Simulation summary

- freestanding ZrO2 membrane with (111) faces and 5 cation layers, derived from the cubic Fm-3m polymorph, adsorbate density 2 H2O/45 Å² on each face: LDA on r²SCAN+rVV10 geometries (remark: not checked against measurements; the film left that phase as it relaxed, and what it became depends on the search; sensitive to the arrangement of H) vacuum-level difference ΔE_vac between the two sides (absolute value) 0.00 eV
- hydroxylated (101) surface of α-cristobalite SiO2, 4.9 OH nm⁻², all single silanols, reaction O-H* + O-ZrCl3* → (O)2ZrCl2* + HCl (later ligand exchange; following O-H* + ZrCl4 → O-ZrCl3* + HCl; the grafted Zr is bonded to one O and one OH of the surface), periodic surface cell, 1.63 nm²: ωB97M-V//r²SCAN+rVV10 (remark: not checked against measurements) ΔE to the non-interacting products (reaction energy) 0.76 eV, energy of reaction to the adsorbed products (desorption not included) 0.53 eV, energy required to desorb the gaseous product 0.23 eV
- sublimation 1/2 Mg2(C8H17N2)4(s) → MgC16H34N4(g) (C8H17N2 has SMILES CC[N-]C(C)=NC(C)(C)C), crystalline molecular solid, P21/c, 4 formula units per primitive unit cell, crystallographic disorder removed in the model: rev-vdW-DF2 (remark: this method missed its lab check on differences between like compounds; this functional's sublimation energies depend on the pseudopotentials) electronic sublimation energy (no vibrational corrections) 145.0 kJ mol⁻¹, estimated sublimation enthalpy ΔH_sub at 298 K (static ΔE_sub − 2RT) 140.0 kJ mol⁻¹
- amorphous Ga-Zn oxide (Ga:Zn = 1:1), O atom (bonded to 2 Ga and 1 Zn at 1.82 to 1.96 Å), defect-free, quenched sample 3: r2SCAN (remark: such values missed their lab check; a learned potential made the glass) ¹⁷O quadrupole coupling C_Q (eQV_zz/h) 4.53 MHz, η_Q 0.41
- amorphous mixed oxide of indium, gallium and zinc in the atomic proportions 2:3:1, In atom (bonded to 5 O and 1 H; to 6 O without the defect; 2.13 Å from the defect) at an O vacancy holding one H (charge -1; as H on metal; the missing O was bonded to 2 In, 1 Ga and 1 Zn; nearest metals In at 2.1 Å, Zn at 2.1 Å, Ga at 2.3 Å, In at 2.9 Å and Ga at 3.4 Å): r2SCAN (remark: not checked against measurements; a learned potential made the glass; it may ionize in a larger cell; metals trap two of the electrons, and in HSE06 such forms are almost never as stable as charge +1; without the cell's charged background, about 0.2 eV higher per unit of positive charge; with the core hole its sign may differ) ΔE_B(In 1s, initial state) with respect to the pristine-film In average 0.15 eV, initial-state indium 1s core-electron binding energy minus that of the same atom without the defect 0.02 eV
- the aqueous cleavage of the Si-N bond of Si(SiH3)3-NHSiH3 (a cluster model of silicon-rich nitride) by HF2⁻, 3 further explicit waters, etchant at 1 mol/L, associative path: r²SCAN-D4/SMD//B3LYP-D4 (remark: this method missed its lab check; ωB97M-V's Si-N barriers are far below those from measured etch rates) activation free energy at 25 °C (largest rise from the reactants or any earlier minimum) 45.8 kJ mol⁻¹, log10 of the per-bond transition state theory rate in s⁻¹ at 25 °C in 1 M etchant 4.8
- ZrO2 (Pca2₁) doped with Ce at 6.25% of the cation sublattice, Zr30Ce2O64 SQS (one configuration), (001) film strained biaxially by +3%, collective polarization reversal, anions crossing the cation planes, Pbcm-mediated: PBEsol (remark: not checked against measurements) transition-state energy for polarization switching, relative to the initial polar state 145.7 meV per formula unit, relative energy of the reversed state (initial state = 0, dopants not redistributed) -0.2 meV per formula unit, half of the polarisation reversal 2P_s along the c-axis 74.1 μC/cm2
- OH-terminated AlN(0001) with H2O replacing OH on one in four of the top Al atoms, N atom (bonded to 2 C and Hf) of intact adsorbed Hf(NMe2)4, 1.00 nm⁻² coverage: HSE06 ΔSCF on r²SCAN+rVV10 geometries (remark: its lab check passed, but had no case like this; the slab has an unscreened polarization field; the surface is metastable, as it has a lower form; the slab's own field lowers the top's lines by roughly 0.55 eV against the substrate's; at best metastable, as a reacted form is lower) N 1s binding energy (referenced to the vacuum level of the adsorbate-free surface, calibrated to one measured line) 402.09 eV, N 1s binding energy shift relative to the substrate peak 0.20 eV
- product-side complex on the gas-phase silylation pathway from HfI4 + SiH2Cl2 to Hf(SiHCl2)I3 + HI, multiplicity: singlet: PBE0-D3(BJ)//ωB97X-D3(BJ) (remark: not checked against measurements) enthalpy relative to the separated reactants at 298 K 141.6 kJ mol⁻¹
- 4H-SiC [P63mc], Ga on Si's site next to interstitial F, 4H polytype, charge -1, spin 1/2, on the hexagonal site of Si, about C1 symmetry, nucleus: C with 3 Si at 1.85 to 1.87 Å and 1 Ga at 1.93 Å, 3.45 Å from the atom with the most spin: r²SCAN on HSE06 geometries (remark: this charge is never the stable one) site spin magnetisation (Voronoi-cell integration) 0.048 electrons
- wurtzite GaN [P63mc], In on Ga's site next to Li on Ga's site, charge 0, spin 1, about C1 symmetry, nucleus: Li with 4 N at 1.91 to 2.26 Å, part of the defect, 2.26 Å from the atom with the most spin: HSE06 local p-channel spin population (PAW-sphere projection) 0.006 electrons
- amorphous In-Ga-Zn oxide (In:Ga:Zn = 2:1:2), O atom (bonded to 2 In and 2 Zn; 3.92 Å from the defect) at interstitial H (charge +1; as a hydroxyl; nearest metals Zn at 2.5 Å, In at 2.6 Å, In at 2.7 Å, Zn at 2.9 Å and In at 3.1 Å): r2SCAN (remark: such values missed their lab check; a learned potential made the glass) ¹⁷O quadrupole coupling C_Q (eQV_zz/h) 3.05 MHz, η_Q 0.34